Calculated properties

When RaBi2O6 (P-31m) is calculated with DFT-r2SCAN, the C13 is 43.09 GPa, the C33 is 81.32 GPa, the C44 is 29.23 GPa, the Hill-averaged Poisson ratio is 0.319, the polycrystalline longitudinal sound velocity is 3.923 km/s and the S-wave velocity of the polycrystalline material is 2.021 km/s.

When SrAg2 (P6/mmm, #191) is calculated with DFT-r2SCAN, the C13 is 26.86 GPa, the C33 is 43.11 GPa, the C44 is 19.00 GPa, the Hill-averaged Poisson ratio is 0.324, the polycrystalline longitudinal sound velocity is 3.215 km/s and the S-wave velocity of the polycrystalline material is 1.641 km/s.

When Y2CoPt (P4/mmm, #123) (on the lattice of Y2CoNi) is calculated with DFT-HSE06, the C13 is 60.75 GPa, the C33 is 167.7 GPa, the C44 is 48.04 GPa, the largest single-site spin moment (m_max) is 1.652 μB, the Hill-averaged Poisson ratio is 0.280 and the polycrystalline longitudinal sound velocity is 4.337 km/s.

We ran vdW-DF2 on Sr2PdLi (P4/mmm, #123) and found that its C13 is 13.63 GPa, its C33 is 29.30 GPa, its C44 is 11.11 GPa, its Hill-averaged Poisson ratio is 0.272, its polycrystalline longitudinal sound velocity is 3.254 km/s and its S-wave velocity of the polycrystalline material is 1.821 km/s.

We ran DFT-r2SCAN on Cu2Al (I4/mmm, #139) (on the lattice of Ni2Al) and found that its C13 is 211.4 GPa, its C33 is 199.1 GPa, its C44 is 160.3 GPa, its S-wave velocity of the polycrystalline material is 2.696 km/s and its Debye temperature from elastic constants is 403.9 K.

We ran DFT-PBEsol on CrCoF6 (R-3) and found that its C13 is 34.10 GPa, its C33 is 115.8 GPa, its C44 is 59.42 GPa, its largest single-site spin moment (m_max) is 2.838 μB, its Hill-averaged Poisson ratio is 0.114 and its polycrystalline longitudinal sound velocity is 4.754 km/s.

We ran DFT-r2SCAN on ZrTiNi2Si2 (R3m) and found that its C13 is 99.71 GPa, its C33 is 284.0 GPa, its C44 is 93.47 GPa, its Hill-averaged Poisson ratio is 0.254, its polycrystalline longitudinal sound velocity is 7.129 km/s and its S-wave velocity of the polycrystalline material is 4.093 km/s.

When HfVSe3Te (P3m1, #156) (on the lattice of HfTaSe3Te) is calculated with rVV10, the C13 is 8.82 GPa, the C33 is 32.31 GPa, the C44 is 8.84 GPa, the largest single-site spin moment (m_max) is 1.288 μB and the Hill-averaged Poisson ratio is 0.266.

We ran DFT (LDA) on Fe2PdB2 (P4/mbm, #127) and found that its C13 is 221.2 GPa, its C33 is 332.6 GPa, its C44 is 160.8 GPa, its largest single-site spin moment (m_max) is 1.496 μB, its magnetocrystalline anisotropy energy (MAE, easy axis positive) is -0.158 meV per atom and its volumetric magnetocrystalline anisotropy Kmc (positive for easy axis, negative for easy plane) is -2.804 MJ/m³.

When Sc4CoCu3 (P4/mmm, #123) is calculated with DFT-HSE06, the C13 is 58.22 GPa, the C33 is 140.9 GPa, the C44 is 48.08 GPa, the largest single-site spin moment (m_max) is 1.665 μB, the Hill-averaged Poisson ratio is 0.278 and the polycrystalline longitudinal sound velocity is 5.333 km/s.

When NiAs-type IrSn (P63/mmc) is calculated with DFT-r2SCAN, the C13 is 135.4 GPa, the C33 is 310.2 GPa, the C44 is 106.1 GPa, the Hill-averaged Poisson ratio is 0.339, the polycrystalline longitudinal sound velocity is 4.383 km/s and the S-wave velocity of the polycrystalline material is 2.163 km/s.

When InAlPAs (P3m1, #156) is calculated with DFT-PBEsol, the C13 is 37.00 GPa, the C33 is 140.2 GPa, the C44 is 27.46 GPa, the Hill-averaged Poisson ratio is 0.289, the hardness (Vickers, empirical estimate) is 5.080 GPa and the polycrystalline longitudinal sound velocity is 5.150 km/s.

We ran DFT-r2SCAN on NbC (P-6m2, #187) and found that its C13 is 136.9 GPa, its C33 is 713.6 GPa, its C44 is 34.67 GPa and its Hill-averaged Poisson ratio is 0.345. Measurements on NbC (Fm-3m) find a Poisson's ratio of 0.22 (298 K).

When 1T-TaS2 is calculated with r2SCAN+D3(BJ), the C13 is 12.04 GPa, the C33 is 51.33 GPa, the C44 is 16.07 GPa and the Hill-averaged Poisson ratio is 0.216.

When Ni3In (I4/mmm, #139) is calculated with DFT-r2SCAN, the C13 is 164.8 GPa, the C33 is 198.6 GPa, the C44 is 92.35 GPa, the Hill-averaged Poisson ratio is 0.360, the polycrystalline longitudinal sound velocity is 5.089 km/s and the S-wave velocity of the polycrystalline material is 2.381 km/s.

We ran DFT-r2SCAN on BaCdPCl (R3m, #160) and found that its C13 is 8.87 GPa, its C33 is 18.59 GPa, its C44 is 1.35 GPa and its Hill-averaged Poisson ratio is 0.344.

When BaAg2 (P6/mmm, #191) is calculated with DFT-r2SCAN, the C13 is 24.56 GPa, the C33 is 38.73 GPa, the C44 is 17.72 GPa, the Hill-averaged Poisson ratio is 0.312, the polycrystalline longitudinal sound velocity is 2.957 km/s and the S-wave velocity of the polycrystalline material is 1.545 km/s.

We ran rev-vdW-DF2 on Li2HfBr6 (P-31m, #162) and found that its C13 is 4.54 GPa, its C33 is 24.42 GPa, its C44 is 5.11 GPa and its Hill-averaged Poisson ratio is 0.247.

We ran DFT-PBEsol on In2O6BrCl (R3m, #160) and found that its C13 is 10.64 GPa, its C33 is 15.75 GPa, its C44 is 7.23 GPa, its Hill-averaged Poisson ratio is 0.289, its polycrystalline longitudinal sound velocity is 2.608 km/s and its S-wave velocity of the polycrystalline material is 1.422 km/s.

We ran DFT-r2SCAN on K2GaH5 (P4/mmm, #123) and found that its C13 is 12.62 GPa, its C33 is 63.67 GPa, its C44 is 17.62 GPa, its Hill-averaged Poisson ratio is 0.216, its polycrystalline longitudinal sound velocity is 4.523 km/s and its S-wave velocity of the polycrystalline material is 2.724 km/s.

When Tl2CrF6 (P-3m1) is calculated with DFT-PBEsol, the C13 is 19.19 GPa, the C33 is 34.26 GPa, the C44 is 6.82 GPa, the largest single-site spin moment (m_max) is 1.733 μB, the Hill-averaged Poisson ratio is 0.368 and the polycrystalline longitudinal sound velocity is 2.418 km/s.

When LuSb2O4Cl (P4/mmm, #123) is calculated with DFT-r2SCAN, the C13 is 35.09 GPa, the C33 is 99.60 GPa, the C44 is 29.65 GPa, the Hill-averaged Poisson ratio is 0.264, the polycrystalline longitudinal sound velocity is 4.661 km/s and the S-wave velocity of the polycrystalline material is 2.641 km/s.

We ran DFT-HSE06 on ZrCdAl2 (P4/mmm) and found that its C13 is 54.11 GPa, its C33 is 191.7 GPa, its C44 is 67.19 GPa, its Hill-averaged Poisson ratio is 0.220, its polycrystalline longitudinal sound velocity is 5.809 km/s and its S-wave velocity of the polycrystalline material is 3.482 km/s.

When InAlB2N4 (P3m1, #156) is calculated with DFT-PBEsol, the C13 is 111.6 GPa, the C33 is 627.0 GPa, the C44 is 70.66 GPa, the median optical excitation energy is 7.323 eV, the Hill-averaged Poisson ratio is 0.333 and the hardness (Vickers, empirical estimate) is 12.46 GPa.

When MgGeN2 (R-3m, #166) is calculated with DFT-r2SCAN, the C13 is 53.04 GPa, the C33 is 465.9 GPa, the C44 is 139.1 GPa, the Hill-averaged Poisson ratio is 0.191, the polycrystalline longitudinal sound velocity is 8.784 km/s and the S-wave velocity of the polycrystalline material is 5.427 km/s.

We ran DFT-r2SCAN on Fe6IrSi (R-3m, #166) (on the lattice of Fe6IrGa) and found that its C13 is 75.43 GPa, its C33 is 307.7 GPa, its C44 is 44.24 GPa, its largest single-site spin moment (m_max) is 3.015 μB, its Hill-averaged Poisson ratio is 0.338 and its polycrystalline longitudinal sound velocity is 5.010 km/s.

We ran rev-vdW-DF2 on ZnAs2Te (R3m, #160) and found that its C13 is 28.50 GPa, its C33 is 86.88 GPa, its C44 is 23.43 GPa and its Hill-averaged Poisson ratio is 0.289.

When UAgAl (P6_3/mmc, #194) is calculated with DFT-PBEsol, the C13 is 56.42 GPa, the C33 is 186.5 GPa, the C44 is 64.62 GPa, the largest single-site spin moment (m_max) is 2.123 μB, the Hill-averaged Poisson ratio is 0.263 and the polycrystalline longitudinal sound velocity is 4.128 km/s.

We ran DFT-PBEsol on TiGaF6 (R-3, #148) and found that its C13 is 26.11 GPa, its C33 is 104.6 GPa, its C44 is 46.27 GPa, its largest single-site spin moment (m_max) is 0.758 μB, its Hill-averaged Poisson ratio is 0.107 and its polycrystalline longitudinal sound velocity is 4.259 km/s.

We ran DFT-r2SCAN on Bi3O4Br (P4/mmm) and found that its C13 is 33.25 GPa, its C33 is 78.66 GPa, its C44 is 22.79 GPa, its Hill-averaged Poisson ratio is 0.284, its polycrystalline longitudinal sound velocity is 3.633 km/s and its S-wave velocity of the polycrystalline material is 1.997 km/s.

We ran rev-vdW-DF2 on Sr2BiI (R-3m, #166) and found that its C13 is 14.71 GPa, its C33 is 29.43 GPa, its C44 is 15.01 GPa, its Hill-averaged Poisson ratio is 0.249, its polycrystalline longitudinal sound velocity is 2.798 km/s and its S-wave velocity of the polycrystalline material is 1.617 km/s.

When Hf2PtNiSi2 (R3m) is calculated with DFT-r2SCAN, the C13 is 108.5 GPa, the C33 is 297.1 GPa, the C44 is 81.08 GPa, the Hill-averaged Poisson ratio is 0.291, the polycrystalline longitudinal sound velocity is 5.111 km/s and the S-wave velocity of the polycrystalline material is 2.776 km/s.